First-principles data

According to r2SCAN+rVV10, the band of the scissor of OH2 bonded to Zn (4 modes per cell) on hydroxylated wurtzite ZnO(101̄0) surface with 3.0 terminal OH, 3.0 bridging OH and 3.0 adsorbed H₂O per nm² (supercell cross-section 1.3 nm²) (remark: such values missed their lab check in r2SCAN+rVV10) has an intensity-weighted centroid of the harmonic frequencies of 1689 cm⁻¹ and a harmonic wavenumber after deuteration (H → D) of 1227 cm⁻¹.

According to HSE06 on r2SCAN geometries, an O atom (bonded to 3 In and 1 Ga; 3.48 Å from the defect) at interstitial H (charge +1; as a hydroxyl; nearest metals Ga at 2.5 Å, Ga at 2.7 Å, In at 2.7 Å, In at 2.7 Å and Ga at 2.8 Å) in amorphous In-Ga oxide (In:Ga = 1:1) (remark: such values missed their lab check; a learned potential made the glass; the sign means little, as η is near 1) has an oxygen-17 quadrupolar coupling C_Q of -3.10 MHz.

According to PBEsol at r2SCAN's lattice, a C–S defect pair (C_O–S_O) in α-quartz silica [#154] (C1-symmetric defect with net charge +1) has a d(C–S) at the defect of 1.748 Å.

According to r2SCAN+rVV10, a nonpolar o-phase (Pbcn) ZrO₂ (111) film with 5 layers of metal ions and vacuum on both sides (Miller indices referred to a 5.0 × 5.6 × 5.2 Å cell, 4 H₂O adsorbed per 48 Å² surface cell on each side) (remark: not checked against measurements; the Pbcn crystal isn't quite a minimum; some molecules are loosely bound and turn easily; sensitive to the arrangement of H) has an absolute electrostatic potential energy difference between the vacuum regions on either side of the slab of 0.00 eV and a change in ionization potential relative to the bare film (from the bulk VBM, averaged over both surfaces) of -0.34 eV.

At the r2SCAN+rVV10 level, a C atom (in C2H5; bonded to 2 H and C, and to 2 Ru of the surface) of reacted RuCpEt(CO)2 (split into C7H5O2Ru (on Ru) and C2H5 (on Ru)) on (0001) face of ruthenium with 25% of its hcp hollows filled by oxygen in a 2×2 superstructure (adsorbate coverage of 0.99 per nm²) (remark: other products may be lower) shows a r(C-H) of 1.11 Å, a C-C bond distance of 1.52 Å, a shortest C–Ru_surf bond distance of 2.16 Å, a longest adsorbate–surface C–Ru bond of 2.50 Å and a vertical distance above the highest heavy atom of the adsorbate-free surface of 0.8 Å.

According to optB86b-vdW on r2SCAN geometries, C-site Ru in tantalum hemicarbide [#164] (rich limits from the elemental reference phases or the onset of spontaneous vacancy formation, neglecting secondary compound phases) (remark: not checked against measurements) has an E_sol(Ru), Ta-rich, μ_Ru = E_bulk(Ru) of 4.97 eV and an E_sol(Ru), C-rich, μ_Ru = E_bulk(Ru) of 6.96 eV.

According to ωB97M(2)//PBE0-D3(BJ), the gas-phase reaction PH2I → PH + HI (remark: not checked against measurements) has a reaction enthalpy at 298 K of 240.2 kJ mol⁻¹.

At the DFT-HSE06 level, a Ga dangling bond (backed by three N) near the interface of SiO2 on the polar faces of GaN (0.7 Å into the GaN from interface 1, the Ga face, (0001), of GaN against SiO2, total charge 0, reaction: Ga• + H2O → Ga-OH + H) (remark: one path at one site in one model; the dangling bond's spin starts on another atom; the released atom ends up bonded, not free; more than one step, with one saddle converged; not checked against measurements) shows a relative energy of the transition state (zero: separated neutral dangling bond and H₂O gas molecule) of 0.65 eV.